According to PBEsol+D3, CaClI (C2/m) (+3% uniaxial strain along [001]) has a lowest optical phonon at the zone centre (negative if imaginary) of 34.56 cm⁻¹.